Computed values

With HISS, we obtain for Hf on In's site with added H near the interface of amorphous Al2O3 on amorphous In3GaZn2O8 (2.4 Å into the amorphous In3GaZn2O8 from interface 1) (remark: one site in one model; not checked against measurements) an energy required to remove the H atom to a free atom, with the Fermi level at the VBM of amorphous In3GaZn2O8 of 5.81 eV, an Eb(H) at EF = midgap of a-In3GaZn2O8 (vs. free H atom, Eb > 0 means bound) of 4.22 eV and an energy gain on capture of a free H atom (positive if bound), Fermi level at the a-In3GaZn2O8 conduction band minimum of 2.62 eV.

Calculations on N substituting for O, with H added, near the a-HfO2/a-InGaZn4O7 interface (at a depth of 2.7 Å in amorphous InGaZn4O7 from interface 1) with DFT (r2SCAN) (remark: one site in one model; the passivant doesn't stay bonded at the defect; not checked against measurements) yield a dissociation energy for release of a free H atom, defect charge q = +1 in both initial and final states of 3.84 eV.

With DFT (r2SCAN), we obtain for In vacancy with added H near the amorphous HfO2/amorphous In3GaZn2O8 interface (at a depth of 3.2 Å in amorphous In3GaZn2O8 from interface 1) (remark: one site in one model; not checked against measurements) a dissociation energy for release of a free H atom, defect charge q = -1 in both initial and final states of 4.30 eV, a dissociation energy for release of a free H atom, defect charge q = -2 in both initial and final states of 4.95 eV, an Eb(H) at EF = midgap of a-In3GaZn2O8 (vs. free H atom, Eb > 0 means bound) of 4.60 eV and an energy gain on capture of a free H atom (positive if bound), Fermi level at the a-In3GaZn2O8 conduction band minimum of 4.38 eV.

Calculations on a Si dangling bond (backed by three O) with added H near the interface of SiO2 on Si(001) (model 4) (3.8 Å into the amorphous SiO2 from interface 1) with HISS (remark: one site in one model; a lower structure may be missing; the same calculation in HSE06 missed its lab check) yield a dissociation energy for release of a free H atom, defect charge q = 0 in both initial and final states of 4.34 eV, a dissociation energy to release a free H atom with the Fermi level at the VBM of Si (positive if bound) of 2.89 eV, an E_bind (isolated H atom reference, EF = EV + Eg/2 of Si, > 0 if bound) of 3.59 eV and a H detachment energy to a free atom (electron chemical potential at the Si conduction band bottom, positive if bound) of 4.30 eV.

With hybrid DFT (HSE06), we obtain for a Ga vacancy with added H near the interface of amorphous Al2O3 on amorphous InGa3Zn2O8 (2.2 Å into the amorphous InGa3Zn2O8 from interface 1) (remark: one site in one model; includes a wider rearrangement of the stack; not checked against measurements) a dissociation energy for release of a free H atom, defect charge q = +1 in both initial and final states of 4.80 eV, a dissociation energy for release of a free H atom, defect charge q = 0 in both initial and final states of 4.45 eV and an Eb(H) at EF = midgap of a-InGa3Zn2O8 (vs. free H atom, Eb > 0 means bound) of 4.45 eV.

Calculations on an N vacancy with added H near the interface of pseudomorphic Al0.25Ga0.75N on GaN(0001) (distance from interface 1 1.6 Å, within GaN, (0001) Ga-face in contact with Al0.25Ga0.75N) with hybrid DFT (HSE06) (remark: one site in one model; not checked against measurements) yield a dissociation energy for release of a free H atom, defect charge q = 0 in both initial and final states of 2.24 eV and a H binding energy relative to the gas-phase atom (positive when bound, electron chemical potential at the GaN CBM) of 2.18 eV.

Calculations on a Ga dangling bond (backed by three N) with added H near the interface of Al2O3 on Al0.25Ga0.75N(0001) (0.8 Å into the Al0.25Ga0.75N from interface 1, the Ga face, (0001), of Al0.25Ga0.75N against Al2O3) with DFT (r2SCAN) (remark: one site in one model; a lower structure may be missing; not checked against measurements) yield a dissociation energy for release of a free H atom, defect charge q = 0 in both initial and final states of 3.26 eV, a binding energy relative to an isolated H atom with the Fermi level at midgap of Al0.25Ga0.75N (positive = bound) of 2.40 eV and a H binding energy relative to the gas-phase atom (positive when bound, electron chemical potential at the Al0.25Ga0.75N CBM) of 3.18 eV.

Calculations on C on Si's site with added H near the interface of SiO2 on the polar faces of 4H-SiC (3.2 Å into the 4H-SiC from interface 1, the Si face, (0001), of 4H-SiC against SiO2) with HISS (remark: one site in one model; the passivant doesn't stay bonded at the defect; not checked against measurements) yield a dissociation energy for release of a free H atom, defect charge q = +1 in both initial and final states of 3.93 eV, a dissociation energy for release of a free H atom, defect charge q = 0 in both initial and final states of 2.18 eV, a hydrogen binding energy referenced to the isolated atom (εF = E_VBM of 4H-SiC, positive if favorable) of 3.90 eV and a binding energy relative to an isolated H atom with the Fermi level at midgap of 4H-SiC (positive = bound) of 2.18 eV.

With HISS, we obtain for Al substituting for Zn, with H added, near the a-Al2O3/a-InGaZn4O7 interface (at a depth of 0.1 Å in amorphous InGaZn4O7 from interface 1) (remark: one site in one model; the passivant doesn't stay bonded at the defect; its depth differs with its charge; not checked against measurements) an energy required to remove the H atom to a free atom, with the Fermi level at the VBM of amorphous InGaZn4O7 of 5.62 eV, an Eb(H) at EF = midgap of a-InGaZn4O7 (vs. free H atom, Eb > 0 means bound) of 3.92 eV and an energy gain on capture of a free H atom (positive if bound), Fermi level at the a-InGaZn4O7 conduction band minimum of 2.22 eV.

With DFT (r2SCAN), we obtain for W substituting for Ga, with H added, near the a-Al2O3/a-InGaZnO4 interface (at a depth of 0.5 Å in amorphous InGaZnO4 from interface 1) (remark: one site in one model; includes a wider rearrangement of the stack; the passivant doesn't stay bonded at the defect; not checked against measurements) a dissociation energy for release of a free H atom, defect charge q = +3 in both initial and final states of 0.80 eV, an energy required to remove the H atom to a free atom, with the Fermi level at the VBM of amorphous InGaZnO4 of 3.81 eV, an Eb(H) at EF = midgap of a-InGaZnO4 (vs. free H atom, Eb > 0 means bound) of 3.06 eV and an energy gain on capture of a free H atom (positive if bound), Fermi level at the a-InGaZnO4 conduction band minimum of 2.30 eV.

Calculations on N substituting for O, with extra H, close to the interface of amorphous Al2O3 with bixbyite-type In2O3(001) (located in bixbyite-type In2O3 at a distance of 7.2 Å from interface 1) with hybrid DFT (HSE06) (remark: one site in one model; the passivant doesn't stay bonded at the defect; not checked against measurements) yield a dissociation energy for release of a free H atom, defect charge q = +2 in both initial and final states of 3.22 eV and a dissociation energy for release of a free H atom, defect charge q = +1 in both initial and final states of 3.73 eV.

Calculations on C on O's site with added H near the interface of amorphous SiO2 on amorphous InGaZnO4 (model 2) (1.7 Å into the amorphous SiO2 from interface 1) with HISS (remark: one site in one model; not checked against measurements) yield a dissociation energy for release of a free H atom, defect charge q = +1 in both initial and final states of 4.04 eV, a dissociation energy for release of a free H atom, defect charge q = 0 in both initial and final states of 4.57 eV, an Eb(H) at EF = midgap of a-InGaZnO4 (vs. free H atom, Eb > 0 means bound) of 3.62 eV and an energy gain on capture of a free H atom (positive if bound), Fermi level at the a-InGaZnO4 conduction band minimum of 4.37 eV.

Calculations on O vacancy with added H near the amorphous Al2O3/amorphous SiO2 interface (at a depth of 0.6 Å in amorphous Al2O3 from interface 1) with hybrid DFT (HSE06) (remark: one site in one model; a lower structure may be missing; the passivant doesn't stay bonded at the defect; includes a wider rearrangement of the stack; an unsure charge correction; its depth differs with its charge; not checked against measurements) yield an energy required to remove the H atom to a free atom, with the Fermi level at the VBM of amorphous Al2O3 of 4.97 eV.

With hybrid DFT (HSE06), we obtain for O vacancy with added H near the amorphous HfO2/amorphous In2O3 interface (at a depth of 0.6 Å in amorphous In2O3 from interface 1) (remark: one site in one model; a lower structure may be missing; the passivant doesn't stay bonded at the defect; includes a wider rearrangement of the stack; not checked against measurements) an energy required to remove the H atom to a free atom, with the Fermi level at the VBM of amorphous In2O3 of 6.36 eV, an Eb(H) at EF = midgap of a-In2O3 (vs. free H atom, Eb > 0 means bound) of 5.35 eV and an energy gain on capture of a free H atom (positive if bound), Fermi level at the a-In2O3 conduction band minimum of 4.33 eV.

With HISS, we obtain for a triply Ge-backbonded Ge dangling-bond defect with additional H close to where Al2O3 meets the (001) face of germanium (distance from interface 1 0.3 Å, within Ge, upper (001) face adjoining Al2O3) (remark: one site in one model; includes a wider rearrangement of the stack; a lower structure may be missing; not checked against measurements) a dissociation energy to release a free H atom with the Fermi level at the VBM of Ge (positive if bound) of 1.07 eV, an E_bind (isolated H atom reference, EF = EV + Eg/2 of Ge, > 0 if bound) of 1.54 eV and a H detachment energy to a free atom (electron chemical potential at the Ge conduction band bottom, positive if bound) of 2.00 eV.

Calculations on a Ge dangling bond (backed by two Ge and one Si) with added H near the interface of SiO2 on relaxed Si0.25Ge0.75(001) (0.5 Å into the Si0.25Ge0.75 from interface 2) with HISS (remark: one site in one model; a lower structure may be missing; the same calculation in HSE06 missed its lab check) yield a dissociation energy for release of a free H atom, defect charge q = 0 in both initial and final states of 3.35 eV, an Eb vs. free H atom (EF = EV of Si0.25Ge0.75, positive when bound) of 3.35 eV, a binding energy relative to an isolated H atom with the Fermi level at midgap of Si0.25Ge0.75 (positive = bound) of 3.10 eV and a H binding energy relative to the gas-phase atom (positive when bound, electron chemical potential at the Si0.25Ge0.75 CBM) of 2.54 eV.